Simulation summary

| formula | space group | system | functional | mean electron effective mass [electron masses] |
|---|---|---|---|---|
| SiGe5N8 | Pm | -3% biaxial strain in the (001) plane | DFT-r2SCAN | 0.31 |